Relaxed structures from a DFT study of Al(CH3)2Cl adsorbed on Al/Sc-terminated Al3Sc(111) precovered with 2.5 Me-amd per nm²

They can include metastable forms and reference structures, such as a clean host or a free molecule. Learned potentials proposed many of the starting structures, and made any amorphous part.

A slab (Al85C22ClH51N10Sc28), relaxed in rev-vdW-DF2 with the first 56 atoms held:
197
Lattice="15.3199 0 0 -7.66 13.2674 0 0 0 27.5" pbc="T T F"
Sc 0 0 6
Al 7.66 0 6
Al 2.736 0.948 6
Al 10.396 0.948 6
Sc 5.471 1.895 6
Al 13.131 1.895 6
Al 0.547 2.843 6
Al 8.207 2.843 6
Al 3.283 3.791 6
Sc 10.943 3.791 6
Al -1.641 4.738 6
Al 6.019 4.738 6
Sc 1.094 5.686 6
Al 8.754 5.686 6
Al -3.83 6.634 6
Al 3.83 6.634 6
Al -1.094 7.581 6
Sc 6.566 7.581 6
Al 1.641 8.529 6
Al 9.301 8.529 6
Sc -3.283 9.477 6
Al 4.377 9.477 6
Al -0.547 10.424 6
Al 7.113 10.424 6
Al -5.471 11.372 6
Sc 2.189 11.372 6
Al -2.736 12.32 6
Al 4.924 12.32 6
Al 6.019 0.316 8.364
Al 13.678 0.316 8.364
Al 1.094 1.264 8.364
Sc 8.754 1.264 8.364
Al 3.83 2.211 8.364
Al 11.49 2.211 8.364
Sc -1.094 3.159 8.364
Al 6.566 3.159 8.364
Al 1.641 4.107 8.364
Al 9.301 4.107 8.364
Sc 4.377 5.054 8.364
Al 12.037 5.054 8.364
Al -0.547 6.002 8.364
Al 7.113 6.002 8.364
Al 2.189 6.95 8.364
Sc 9.848 6.95 8.364
Al -2.736 7.897 8.364
Al 4.924 7.897 8.364
Sc 0 8.845 8.364
Al 7.66 8.845 8.364
Al -4.924 9.793 8.364
Al 2.736 9.793 8.364
Al -2.189 10.74 8.364
Sc 5.471 10.74 8.364
Al 0.547 11.688 8.364
Al 8.207 11.688 8.364
Sc -4.377 12.636 8.364
Al 3.283 12.636 8.364
Sc 12.094 0.647 10.706
Al 7.117 1.613 10.732
Sc 2.228 2.548 10.703
Al 9.87 2.529 10.741
Al 12.587 3.502 10.726
Al 0.012 4.425 10.745
Sc 7.685 4.424 10.738
Sc -2.18 6.318 10.721
Al 5.467 6.286 10.707
Al 8.232 7.259 10.694
Al 6.008 9.137 10.665
Al -3.817 11.025 10.727
Al 3.799 11.041 10.684
Al -6.058 12.95 10.683
Al 4.353 0.578 10.839
Al -0.544 1.641 10.778
Al 4.913 3.526 10.807
Al 2.718 5.384 10.756
Al 10.392 5.404 10.819
Al 0.513 7.266 10.76
Al -4.383 8.191 10.783
Al -1.67 9.166 10.78
Al 1.034 10.049 10.83
Al 6.526 11.918 10.817
Sc -1.076 12.034 10.82
Al 1.648 12.982 10.756
Sc 3.271 8.178 10.878
Sc 8.758 10.074 10.871
Sc 6.58 7.584 12.933
Al 2.593 0.943 13.045
Al 10.438 0.977 12.967
Al 0.591 2.927 13.034
Al 4.561 9.552 13.008
Al -5.355 11.522 12.969
Sc 15.253 0.019 13.096
Sc 5.481 1.941 13.15
Al -1.653 4.656 13.105
Al 6.064 4.859 13.117
Sc 2.177 11.375 13.084
Al 4.809 12.28 13.063
Al 7.8 0.039 13.234
Al 13.168 1.942 13.213
Al 8.221 2.771 13.153
Al 3.284 3.844 13.237
Sc 10.953 3.774 13.174
Sc 1.064 5.729 13.245
Al -3.806 6.613 13.218
Al -1.133 7.644 13.164
Al 1.555 8.54 13.245
Al -0.714 10.392 13.219
Al 8.764 5.649 13.271
Sc -3.402 9.475 13.284
Al 7.103 10.417 13.322
Al -2.769 12.37 13.275
Al 9.254 8.386 13.414
Al 3.864 6.59 13.487
N 1.733 9.887 14.636
N 4.886 0.452 14.686
N 13.941 0.895 14.673
N 4.069 2.767 14.669
N 7.141 11.839 14.684
N 0.87 12.211 14.713
C 3.675 1.327 14.758
C 5.918 12.712 14.769
C 0.516 10.758 14.882
N 1.448 5.897 15.418
N 3.624 6.681 15.438
H 7.454 7.291 15.382
N 9.099 8.564 15.358
H 3.577 9.254 15.415
N -4.192 9.598 15.363
H -2.348 10.536 15.416
H -0.589 5.391 15.504
H 9.303 0.691 15.619
H 5.349 7.824 15.567
H -0.818 2.665 15.658
Cl 11.059 3.065 15.693
H 4.812 4.433 15.708
H -6.421 11.246 15.659
H -1.21 12.831 15.746
Al 9.701 4.922 15.83
C 2.614 9.64 15.783
C 5.711 0.356 15.896
H 1.875 1.627 15.921
C 14.261 1.62 15.914
C 4.383 3.447 15.935
C 7.91 11.654 15.916
C 1.375 12.927 15.898
C 2.795 1.023 15.965
C 7.944 8.025 16.05
C -5.256 9.182 16.041
H 4.78 11.34 15.988
C 5.078 12.398 15.996
H 4.179 13.029 16.014
H -5.143 13.227 15.961
H 6.275 1.281 16.113
C 2.54 6.238 16.096
C -3.156 10.269 16.116
C 0.262 5.522 16.191
C 4.753 7.167 16.218
H 7.689 3.343 16.306
H -3.917 6.912 16.288
H 7.205 8.801 16.321
H -0.395 9.385 16.284
C -0.038 10.427 16.263
H 2.272 12.462 16.332
H -0.189 1.206 16.448
H 2.828 10.553 16.355
H 5.119 2.903 16.545
H 3.476 3.6 16.549
H 2.198 8.89 16.479
H -7.243 12.597 16.456
H 13.404 1.643 16.608
H 5.415 6.355 16.576
H 7.417 10.953 16.618
H -0.857 11.089 16.557
H -3.495 11.215 16.58
H 0.39 4.565 16.73
H 0.618 12.992 16.701
H 5.112 0.104 16.79
C 8.078 4.263 16.773
H 7.254 4.995 16.782
H 3.292 1.245 16.927
C 10.886 6.139 16.875
H -0.033 6.304 16.915
H -2.713 9.624 16.895
H 5.634 12.584 16.934
H 8.213 7.457 16.955
H 0.735 10.532 17.042
H 4.445 7.772 17.087
H 11.66 5.509 17.345
C -5.36 9.448 17.521
C 2.578 6.132 17.604
H 10.331 6.631 17.692
H -5.226 10.523 17.719
H 8.334 4.03 17.822
H 8.997 9.143 17.939
H 1.905 5.347 17.964
H 3.589 5.908 17.964
H 2.258 7.078 18.075
H -4.563 8.918 18.064

A slab (Al85C22ClH51N10Sc28), relaxed in rev-vdW-DF2 with the first 56 atoms held:
197
Lattice="15.3199 0 0 -7.66 13.2674 0 0 0 27.5" pbc="T T F"
Sc 0 0 6
Al 7.66 0 6
Al 2.736 0.948 6
Al 10.396 0.948 6
Sc 5.471 1.895 6
Al 13.131 1.895 6
Al 0.547 2.843 6
Al 8.207 2.843 6
Al 3.283 3.791 6
Sc 10.943 3.791 6
Al -1.641 4.738 6
Al 6.019 4.738 6
Sc 1.094 5.686 6
Al 8.754 5.686 6
Al -3.83 6.634 6
Al 3.83 6.634 6
Al -1.094 7.581 6
Sc 6.566 7.581 6
Al 1.641 8.529 6
Al 9.301 8.529 6
Sc -3.283 9.477 6
Al 4.377 9.477 6
Al -0.547 10.424 6
Al 7.113 10.424 6
Al -5.471 11.372 6
Sc 2.189 11.372 6
Al -2.736 12.32 6
Al 4.924 12.32 6
Al 6.019 0.316 8.364
Al 13.678 0.316 8.364
Al 1.094 1.264 8.364
Sc 8.754 1.264 8.364
Al 3.83 2.211 8.364
Al 11.49 2.211 8.364
Sc -1.094 3.159 8.364
Al 6.566 3.159 8.364
Al 1.641 4.107 8.364
Al 9.301 4.107 8.364
Sc 4.377 5.054 8.364
Al 12.037 5.054 8.364
Al -0.547 6.002 8.364
Al 7.113 6.002 8.364
Al 2.189 6.95 8.364
Sc 9.848 6.95 8.364
Al -2.736 7.897 8.364
Al 4.924 7.897 8.364
Sc 0 8.845 8.364
Al 7.66 8.845 8.364
Al -4.924 9.793 8.364
Al 2.736 9.793 8.364
Al -2.189 10.74 8.364
Sc 5.471 10.74 8.364
Al 0.547 11.688 8.364
Al 8.207 11.688 8.364
Sc -4.377 12.636 8.364
Al 3.283 12.636 8.364
Sc 12.094 0.647 10.706
Al 7.118 1.614 10.732
Sc 2.229 2.549 10.703
Al 9.87 2.529 10.74
Al 12.587 3.503 10.726
Al 0.012 4.425 10.746
Sc 7.686 4.425 10.738
Sc -2.18 6.319 10.723
Al 5.467 6.287 10.706
Al 8.234 7.26 10.693
Al 6.009 9.138 10.665
Al -3.817 11.025 10.728
Al 3.799 11.042 10.683
Al -6.059 12.95 10.683
Al 4.354 0.579 10.839
Al -0.544 1.642 10.778
Al 4.914 3.527 10.806
Al 2.718 5.385 10.756
Al 10.392 5.405 10.819
Al 0.513 7.266 10.76
Al -4.383 8.193 10.783
Al -1.671 9.167 10.781
Al 1.034 10.049 10.829
Al 6.526 11.918 10.817
Sc -1.076 12.034 10.819
Al 1.648 12.983 10.757
Sc 3.272 8.178 10.878
Sc 8.759 10.075 10.872
Sc 6.582 7.585 12.931
Al 2.593 0.945 13.046
Al 10.438 0.977 12.969
Al 0.591 2.928 13.035
Al 4.562 9.553 13.006
Al -5.355 11.525 12.969
Sc 15.253 0.018 13.097
Sc 5.482 1.944 13.148
Al -1.653 4.657 13.106
Al 6.065 4.859 13.116
Sc 2.176 11.374 13.083
Al 4.808 12.28 13.063
Al 7.801 0.039 13.235
Al 13.168 1.942 13.213
Al 8.222 2.772 13.154
Al 3.284 3.845 13.236
Sc 10.953 3.775 13.171
Sc 1.065 5.731 13.246
Al -3.808 6.616 13.222
Al -1.134 7.646 13.166
Al 1.555 8.539 13.243
Al -0.717 10.392 13.219
Al 8.765 5.651 13.271
Sc -3.405 9.479 13.287
Al 7.104 10.415 13.327
Al -2.767 12.374 13.272
Al 9.253 8.386 13.425
Al 3.866 6.59 13.481
N 1.733 9.885 14.635
N 4.886 0.455 14.685
N 13.941 0.896 14.674
N 4.071 2.77 14.668
N 7.14 11.84 14.685
N 0.871 12.209 14.714
C 3.676 1.331 14.758
C 5.917 12.713 14.769
C 0.516 10.756 14.879
N 1.458 5.903 15.417
N 3.635 6.685 15.431
H 7.477 7.286 15.398
N 9.118 8.563 15.371
H 3.578 9.256 15.415
N -4.191 9.641 15.374
H -2.39 10.661 15.438
H -0.578 5.397 15.506
H 9.301 0.687 15.625
H 5.364 7.824 15.553
H -0.817 2.665 15.658
Cl 11.064 3.068 15.692
H 4.818 4.436 15.705
H -6.424 11.246 15.661
H -1.207 12.841 15.749
Al 9.748 4.954 15.828
C 2.613 9.638 15.783
C 5.723 0.377 15.888
H 1.88 1.641 15.923
C 14.263 1.621 15.914
C 4.389 3.45 15.933
C 7.906 11.652 15.919
C 1.376 12.921 15.901
C 2.795 1.03 15.966
H 4.774 11.344 15.987
C 5.076 12.4 15.996
H 4.179 13.034 16.012
H -5.151 13.236 15.96
H 6.299 1.3 16.078
C 2.552 6.245 16.093
C 7.975 8.009 16.071
C -5.247 9.201 16.051
C -3.194 10.369 16.131
C 0.273 5.529 16.192
C 4.767 7.17 16.207
H 7.742 3.384 16.334
H -3.877 6.959 16.265
H -0.427 9.386 16.264
C -0.047 10.42 16.255
H 2.274 12.457 16.332
H -0.185 1.206 16.446
H 7.239 8.779 16.366
H 2.823 10.551 16.357
H 5.126 2.906 16.541
H 3.484 3.604 16.55
H 2.198 8.885 16.477
H -7.249 12.594 16.462
H 13.408 1.643 16.61
H 5.428 6.357 16.566
H 7.413 10.948 16.617
H -0.853 11.095 16.553
H -3.583 11.304 16.575
H 0.402 4.574 16.733
H 0.62 12.98 16.705
H 5.132 0.151 16.794
C 8.118 4.32 16.779
H 7.288 5.045 16.759
H 3.295 1.246 16.928
C 10.962 6.161 16.852
H -0.022 6.312 16.914
H -2.735 9.757 16.927
H 5.631 12.585 16.934
H 8.259 7.429 16.964
H 0.726 10.502 17.037
H 4.463 7.779 17.074
H 11.766 5.532 17.27
C -5.355 9.461 17.532
C 2.592 6.141 17.601
H 10.436 6.623 17.704
H -5.252 10.539 17.734
H 8.365 4.119 17.836
H 1.921 5.355 17.963
H 3.604 5.919 17.96
H 9.012 9.127 17.951
H 2.272 7.088 18.07
H -4.541 8.953 18.07

A slab (Al85C22ClH51N10Sc28), relaxed in rev-vdW-DF2 with the first 56 atoms held:
197
Lattice="15.3199 0 0 -7.66 13.2674 0 0 0 27.5" pbc="T T F"
Sc 0 0 6
Al 7.66 0 6
Al 2.736 0.948 6
Al 10.396 0.948 6
Sc 5.471 1.895 6
Al 13.131 1.895 6
Al 0.547 2.843 6
Al 8.207 2.843 6
Al 3.283 3.791 6
Sc 10.943 3.791 6
Al -1.641 4.738 6
Al 6.019 4.738 6
Sc 1.094 5.686 6
Al 8.754 5.686 6
Al -3.83 6.634 6
Al 3.83 6.634 6
Al -1.094 7.581 6
Sc 6.566 7.581 6
Al 1.641 8.529 6
Al 9.301 8.529 6
Sc -3.283 9.477 6
Al 4.377 9.477 6
Al -0.547 10.424 6
Al 7.113 10.424 6
Al -5.471 11.372 6
Sc 2.189 11.372 6
Al -2.736 12.32 6
Al 4.924 12.32 6
Al 6.019 0.316 8.364
Al 13.678 0.316 8.364
Al 1.094 1.264 8.364
Sc 8.754 1.264 8.364
Al 3.83 2.211 8.364
Al 11.49 2.211 8.364
Sc -1.094 3.159 8.364
Al 6.566 3.159 8.364
Al 1.641 4.107 8.364
Al 9.301 4.107 8.364
Sc 4.377 5.054 8.364
Al 12.037 5.054 8.364
Al -0.547 6.002 8.364
Al 7.113 6.002 8.364
Al 2.189 6.95 8.364
Sc 9.848 6.95 8.364
Al -2.736 7.897 8.364
Al 4.924 7.897 8.364
Sc 0 8.845 8.364
Al 7.66 8.845 8.364
Al -4.924 9.793 8.364
Al 2.736 9.793 8.364
Al -2.189 10.74 8.364
Sc 5.471 10.74 8.364
Al 0.547 11.688 8.364
Al 8.207 11.688 8.364
Sc -4.377 12.636 8.364
Al 3.283 12.636 8.364
Sc 12.058 0.614 10.749
Al 9.828 2.525 10.73
Sc 2.188 2.558 10.712
Al 5.442 6.299 10.686
Al 8.261 7.238 10.71
Al 6.034 9.164 10.679
Al 1.127 10.142 10.747
Al -3.844 11.082 10.734
Al 4.369 0.638 10.762
Al -0.541 1.595 10.78
Al 7.144 1.552 10.787
Al 4.906 3.49 10.796
Al 12.589 3.47 10.777
Al -0.03 4.414 10.799
Sc 7.624 4.425 10.778
Al 2.75 5.378 10.771
Al 10.369 5.374 10.794
Sc -2.234 6.317 10.773
Al 0.515 7.273 10.758
Al -4.394 8.218 10.755
Sc 3.287 8.231 10.774
Al -1.644 9.15 10.767
Sc 8.732 10.105 10.808
Sc -1.092 11.973 10.775
Al 6.609 12.022 10.759
Al 1.637 12.938 10.776
Al -5.996 12.984 10.77
Al 3.904 11.047 10.869
Sc 6.614 7.543 12.9
Al 10.307 1.005 12.978
Al 1.483 8.605 12.998
Al -5.422 11.506 13.028
Al -2.814 12.39 13.032
Al 13.205 1.931 13.126
Al 8.224 2.76 13.058
Al -1.625 4.684 13.123
Al 3.961 6.582 13.078
Al -1.127 7.697 13.081
Al 9.354 8.406 13.105
Al 2.768 0.978 13.162
Al 0.584 2.912 13.21
Al 3.322 3.836 13.158
Sc 10.929 3.787 13.249
Sc 1.097 5.74 13.199
Al 8.768 5.729 13.15
Al 4.554 9.425 13.191
Sc -3.303 9.573 13.2
Al 5.07 12.292 13.169
Al 0.113 13.261 13.205
Sc 0.054 0.018 13.312
Sc 5.504 1.89 13.273
Sc 2.333 11.374 13.282
Al 7.14 10.364 13.436
Al 6.028 4.774 13.535
Al -3.786 6.679 13.549
Al -0.502 10.463 13.488
N 3.677 9.885 14.999
N 4.025 12.175 14.978
H 11.77 1.005 15.139
H 3.05 7.885 15.122
N -3.095 10.255 15.339
N 5.766 2.248 15.443
N 10.663 4.236 15.413
H 7.395 8.272 15.366
H -5.147 9.834 15.425
N 7.393 10.357 15.389
N -0.809 10.598 15.431
H 5.314 0.206 15.522
H 9.668 2.391 15.508
N 6.097 4.538 15.481
N -3.528 6.265 15.465
N 7.754 12.635 15.458
H 0.658 1.365 15.589
H 5.901 6.603 15.611
H -2.047 7.738 15.622
H 1.249 10.514 15.648
C 3.857 11.031 15.678
C 11.779 0.125 15.798
Al 0.792 3.901 15.773
Cl 0.991 6.199 15.758
C 3.35 8.695 15.799
C -4.376 10.325 16.039
C -2.011 10.597 16.031
C 6.008 3.363 16.126
C 11.148 5.268 16.102
C 7.309 9.091 16.101
C 7.596 11.478 16.096
C 5.641 1.009 16.203
C 9.919 3.23 16.173
C 0.376 10.814 16.248
H -4.709 11.371 16.196
C 0.476 0.517 16.268
C 6.177 5.763 16.269
C -2.702 7.155 16.285
H 12.722 0.157 16.369
H 2.859 2.376 16.377
H -1.478 2.705 16.384
H -1.647 4.462 16.395
H 4.22 8.335 16.373
H 10.924 0.217 16.488
H 2.508 8.871 16.485
H 0.516 11.875 16.534
H 6.604 0.682 16.642
H 8.962 3.623 16.565
H 3.221 4.097 16.6
H 6.357 8.957 16.65
C 2.441 3.329 16.738
C -0.97 3.639 16.672
H 7.195 5.961 16.658
H 1.418 0.352 16.823
H 8.144 8.944 16.81
H -3.304 7.876 16.866
H -0.306 0.837 16.979
H 4.887 1.083 17.008
H 10.508 2.829 17.018
H -2.057 6.589 16.977
H -4.359 9.809 17.018
H 5.463 5.771 17.111
H 0.384 10.189 17.159
C 3.846 11.061 17.186
C -2.128 10.998 17.485
C 6.179 3.314 17.627
C 10.969 5.333 17.601
H 3.999 10.068 17.616
C 7.673 11.41 17.605
H 2.889 11.453 17.569
H -3.021 11.617 17.643
H 4.635 11.728 17.556
H 2.24 3.232 17.821
H -0.85 3.646 17.772
H -1.258 11.566 17.83
H 6.709 2.401 17.928
H 9.96 5.003 17.882
H 8.715 11.242 17.931
H 6.739 4.175 18.006
H 11.119 6.345 17.989
H 7.069 10.588 18.006
H 5.192 3.302 18.121
H 11.687 4.665 18.106
H -2.229 10.107 18.129
H 7.339 12.346 18.068

A slab (Al85C22ClH51N10Sc28), relaxed in rev-vdW-DF2 with the first 56 atoms held:
197
Lattice="15.3199 0 0 -7.66 13.2674 0 0 0 27.5" pbc="T T F"
Sc 0 0 6
Al 7.66 0 6
Al 2.736 0.948 6
Al 10.396 0.948 6
Sc 5.471 1.895 6
Al 13.131 1.895 6
Al 0.547 2.843 6
Al 8.207 2.843 6
Al 3.283 3.791 6
Sc 10.943 3.791 6
Al -1.641 4.738 6
Al 6.019 4.738 6
Sc 1.094 5.686 6
Al 8.754 5.686 6
Al -3.83 6.634 6
Al 3.83 6.634 6
Al -1.094 7.581 6
Sc 6.566 7.581 6
Al 1.641 8.529 6
Al 9.301 8.529 6
Sc -3.283 9.477 6
Al 4.377 9.477 6
Al -0.547 10.424 6
Al 7.113 10.424 6
Al -5.471 11.372 6
Sc 2.189 11.372 6
Al -2.736 12.32 6
Al 4.924 12.32 6
Al 6.019 0.316 8.364
Al 13.678 0.316 8.364
Al 1.094 1.264 8.364
Sc 8.754 1.264 8.364
Al 3.83 2.211 8.364
Al 11.49 2.211 8.364
Sc -1.094 3.159 8.364
Al 6.566 3.159 8.364
Al 1.641 4.107 8.364
Al 9.301 4.107 8.364
Sc 4.377 5.054 8.364
Al 12.037 5.054 8.364
Al -0.547 6.002 8.364
Al 7.113 6.002 8.364
Al 2.189 6.95 8.364
Sc 9.848 6.95 8.364
Al -2.736 7.897 8.364
Al 4.924 7.897 8.364
Sc 0 8.845 8.364
Al 7.66 8.845 8.364
Al -4.924 9.793 8.364
Al 2.736 9.793 8.364
Al -2.189 10.74 8.364
Sc 5.471 10.74 8.364
Al 0.547 11.688 8.364
Al 8.207 11.688 8.364
Sc -4.377 12.636 8.364
Al 3.283 12.636 8.364
Al 4.399 0.623 10.745
Al -0.548 1.572 10.725
Al 9.864 2.491 10.729
Al 4.928 3.449 10.715
Al 12.628 3.465 10.729
Al 2.7 5.394 10.738
Al 10.385 5.351 10.685
Al 0.545 7.242 10.736
Al 8.161 7.255 10.698
Al -1.688 9.145 10.693
Sc 8.796 10.134 10.71
Al 3.801 11.072 10.731
Sc -1.051 12.012 10.696
Al -5.994 12.97 10.722
Sc 12.08 0.599 10.796
Al 7.114 1.583 10.755
Sc 2.187 2.542 10.753
Al -0.04 4.412 10.757
Sc -2.211 6.312 10.778
Al 5.413 6.263 10.836
Al -4.43 8.143 10.819
Sc 3.299 8.25 10.808
Al 6.02 9.202 10.794
Al 1.069 10.039 10.834
Al -3.834 11.116 10.793
Al 6.599 12.001 10.775
Al 1.648 12.983 10.828
Sc 7.656 4.383 10.879
Al 0.456 2.797 13.036
Al 3.385 3.841 13.019
Sc 10.974 3.828 12.976
Al 8.914 5.769 13.023
Al -0.993 7.615 13.01
Al 9.159 8.505 13.047
Al -0.693 10.361 12.977
Al 7.16 10.499 13.04
Al -2.676 12.391 13.043
Al 2.793 0.863 13.066
Al 10.44 1.031 13.121
Al 3.658 6.602 13.146
Sc 6.516 7.587 13.129
Sc -3.352 9.463 13.135
Al 7.665 0.014 13.24
Sc 0.03 0.052 13.213
Al 13.144 2.017 13.156
Sc 1.03 5.587 13.186
Sc 2.158 11.364 13.206
Sc 5.503 1.94 13.255
Al 5.981 4.758 13.27
Al 11.469 6.597 13.343
Al 1.584 8.469 13.323
Al 4.486 9.544 13.271
Al -5.454 11.42 13.255
Al 8.29 2.76 13.427
Al -1.706 4.792 13.36
Al 4.962 12.289 13.51
N 6.067 6.104 14.685
N -3.862 8.013 14.702
N 5.167 8.408 14.739
N 1.531 9.854 14.72
N -4.669 10.342 14.694
C 0.304 10.711 14.731
N 0.688 12.159 14.707
C 4.824 6.95 14.824
C -5.07 8.9 14.766
N 15.069 0.034 15.417
N 6.01 2.278 15.401
N 8.23 2.904 15.378
H 10.316 3.104 15.433
N 5.183 12.652 15.431
H 1.751 0.643 15.491
H 4.027 1.604 15.477
Cl 1.534 4.294 15.517
H 3.171 12.143 15.562
H 7.771 5.352 15.655
H -2.243 7.179 15.73
H 5.906 10.118 15.721
H -3.976 12.034 15.736
H -0.968 9.31 15.779
H -1.556 10.995 15.795
H 8.909 0.549 15.868
Al -0.69 4.879 15.899
C 6.81 5.819 15.918
H 9.013 7.552 15.92
H 3.104 9.104 15.882
H 8.48 9.26 15.946
C -0.659 10.362 15.86
C -3.201 7.666 15.962
C 9.356 8.596 15.958
C 5.655 9.072 15.96
C 2.107 9.532 16.032
C -4.339 11.017 15.957
C 0.749 12.847 16.003
H 13.729 2.424 16.102
C 7.109 2.631 16.067
C 9.449 3.232 16.108
H 3.929 5.455 16.092
C 4.039 6.548 16.069
H 3.027 6.974 16.078
C 6.301 13.019 16.09
C 0.911 0.49 16.185
C 4.813 1.946 16.173
C 3.98 12.469 16.229
H 6.559 8.604 16.374
H -0.263 13.039 16.408
H 9.462 4.273 16.483
H 7.028 6.725 16.502
H -3.55 10.5 16.524
H 6.26 5.124 16.576
H -3.798 6.955 16.567
H -2.973 8.54 16.591
H 1.498 8.796 16.586
H -5.223 11.11 16.614
H 11.307 0.143 16.704
H 0.724 1.456 16.685
H 4.393 2.817 16.709
C -1.601 3.324 16.736
H -0.05 7.319 16.689
H 2.218 10.421 16.669
H 4.894 9.084 16.762
H 1.309 12.28 16.764
H 4.986 1.125 16.893
H 12.662 3.583 16.926
H 9.881 8.745 16.92
H -0.215 10.504 16.862
H -6.416 13.018 16.935
H 9.636 2.554 16.958
H 4.548 6.855 17.001
H 4.094 11.701 17.014
C -0.382 6.385 17.165
C 7.129 2.705 17.574
C 6.239 13.082 17.599
H -1.137 3.081 17.709
H -1.269 6.614 17.779
H 13.101 0.497 17.925
H 7.767 3.526 17.925
H 0.42 6.064 17.853
H 14.834 0.158 18.045
H 7.534 1.769 17.997
H 6.126 2.849 17.989
H 6.004 12.086 18.009

A slab (Al85C22ClH51N10Sc28), relaxed in rev-vdW-DF2 with the first 56 atoms held:
197
Lattice="15.3199 0 0 -7.66 13.2674 0 0 0 27.5" pbc="T T F"
Sc 0 0 6
Al 7.66 0 6
Al 2.736 0.948 6
Al 10.396 0.948 6
Sc 5.471 1.895 6
Al 13.131 1.895 6
Al 0.547 2.843 6
Al 8.207 2.843 6
Al 3.283 3.791 6
Sc 10.943 3.791 6
Al -1.641 4.738 6
Al 6.019 4.738 6
Sc 1.094 5.686 6
Al 8.754 5.686 6
Al -3.83 6.634 6
Al 3.83 6.634 6
Al -1.094 7.581 6
Sc 6.566 7.581 6
Al 1.641 8.529 6
Al 9.301 8.529 6
Sc -3.283 9.477 6
Al 4.377 9.477 6
Al -0.547 10.424 6
Al 7.113 10.424 6
Al -5.471 11.372 6
Sc 2.189 11.372 6
Al -2.736 12.32 6
Al 4.924 12.32 6
Al 6.019 0.316 8.364
Al 13.678 0.316 8.364
Al 1.094 1.264 8.364
Sc 8.754 1.264 8.364
Al 3.83 2.211 8.364
Al 11.49 2.211 8.364
Sc -1.094 3.159 8.364
Al 6.566 3.159 8.364
Al 1.641 4.107 8.364
Al 9.301 4.107 8.364
Sc 4.377 5.054 8.364
Al 12.037 5.054 8.364
Al -0.547 6.002 8.364
Al 7.113 6.002 8.364
Al 2.189 6.95 8.364
Sc 9.848 6.95 8.364
Al -2.736 7.897 8.364
Al 4.924 7.897 8.364
Sc 0 8.845 8.364
Al 7.66 8.845 8.364
Al -4.924 9.793 8.364
Al 2.736 9.793 8.364
Al -2.189 10.74 8.364
Sc 5.471 10.74 8.364
Al 0.547 11.688 8.364
Al 8.207 11.688 8.364
Sc -4.377 12.636 8.364
Al 3.283 12.636 8.364
Al 4.323 0.622 10.712
Al -0.564 1.585 10.69
Al 7.095 1.569 10.692
Al 4.923 3.537 10.712
Al 12.538 3.466 10.714
Al 2.743 5.381 10.722
Sc -2.134 6.321 10.713
Al 8.175 7.269 10.746
Al -4.334 8.202 10.739
Sc 3.325 8.231 10.726
Al -1.641 9.173 10.74
Al 1.085 10.113 10.733
Al 3.797 11.092 10.745
Al 6.554 12.017 10.706
Al 1.591 12.946 10.743
Al -5.987 12.955 10.731
Sc 2.18 2.537 10.756
Al 9.797 2.477 10.828
Al -0.029 4.358 10.833
Sc 7.684 4.435 10.753
Al 10.384 5.428 10.8
Al 5.499 6.312 10.791
Al 0.55 7.317 10.796
Sc 8.749 10.094 10.799
Al -3.858 11.056 10.768
Sc -1.15 12.001 10.841
Sc 12.008 0.615 10.871
Al 6.012 9.226 10.88
Sc 5.424 1.905 12.94
Sc 0.034 0.039 12.966
Al 13.29 1.974 13.043
Al 3.842 6.52 13.037
Al -3.75 6.655 13.043
Al 9.406 8.315 13.023
Al 1.693 8.622 13.012
Al 7.638 0.106 13.119
Al 8.03 2.812 13.104
Al 3.429 3.826 13.063
Al -1.754 4.686 13.091
Sc 1.103 5.687 13.136
Al -0.524 10.271 13.104
Al -5.459 11.481 13.113
Sc 10.849 3.808 13.161
Sc 6.543 7.672 13.25
Al 4.37 9.608 13.187
Sc 2.155 11.428 13.226
Al 2.744 0.972 13.255
Al 10.294 0.969 13.289
Al 5.999 4.767 13.267
Al -1.078 7.59 13.285
Sc -3.281 9.504 13.252
Al 7.107 10.568 13.262
Al 0.558 2.788 13.377
Al 8.649 5.705 13.382
Al 4.947 12.329 13.423
Al -2.76 12.39 13.502
N 10.385 2.306 14.717
N 0.617 4.213 14.717
N -0.244 6.531 14.712
C 9.158 3.168 14.821
N 9.524 4.62 14.763
C -0.607 5.082 14.799
N 4.941 8.743 14.969
N 7.174 9.413 14.967
H 2.885 8.43 15.246
H 9.127 10.162 15.222
N -3.177 9.946 15.444
N 2.611 11.603 15.411
N -2.603 12.192 15.443
N 4.804 12.325 15.389
H 14.294 0.061 15.473
H 5.78 0.884 15.494
H 0.552 11.211 15.517
H -3.443 7.872 15.563
C 6.128 8.838 15.607
H 12.093 1.572 15.693
H 2.239 3.314 15.714
H 0.313 8.29 15.717
H 10.125 6.352 15.781
C 3.821 8.263 15.797
C 8.391 9.57 15.784
C 1.386 3.975 15.947
C 0.171 7.219 15.942
H 8.026 1.733 15.975
C 11.134 2.048 15.95
C 8.288 2.801 16.019
H 7.355 3.388 16.017
H -1.769 3.683 15.968
C -1.485 4.746 15.999
C 9.843 5.313 16.018
H -2.405 5.352 15.981
H 3.892 7.184 16.02
H 8.856 8.599 16.02
C -2.91 11.07 16.112
C 3.727 11.896 16.072
C 6.006 12.688 16.119
C 5.387 0.131 16.198
C -3.368 8.736 16.243
C 1.417 11.29 16.198
H 1.305 0.764 16.35
H 1.804 4.899 16.383
H 1.123 6.838 16.353
H 6.611 11.811 16.42
H 11.362 2.97 16.509
H 10.588 1.365 16.631
H 10.687 4.862 16.565
H 4.51 0.576 16.701
H 0.78 3.473 16.725
H 8.973 5.348 16.701
H -0.594 7.145 16.736
H 3.758 8.834 16.738
H 8.172 10.105 16.725
H 1.495 10.323 16.732
H -4.295 8.758 16.846
H -2.52 8.54 16.925
H 1.176 12.082 16.931
H -1.477 13.225 16.943
H 13.423 0.031 17.018
H 8.806 2.985 16.98
H -0.974 4.933 16.963
C 6.301 8.3 17.006
H -5.734 12.506 17.019
H 7.299 7.869 17.14
H 5.566 7.523 17.235
C 1.541 0.234 17.289
C -2.929 11.077 17.624
C 3.818 11.765 17.576
H 2.364 0.796 17.763
H 6.192 9.109 17.75
H 4.795 11.371 17.885
H -3.727 10.431 18.012
H -1.976 10.689 18.023
H 3.041 11.106 17.977
H -3.078 12.082 18.029
H 3.7 12.749 18.064
H -1.209 2.408 18.285
Al 0.015 0.162 18.498
C 14.253 1.675 19.095
H 13.261 1.365 19.457
Cl 7.321 11.546 19.473
H -0.57 2.204 19.925
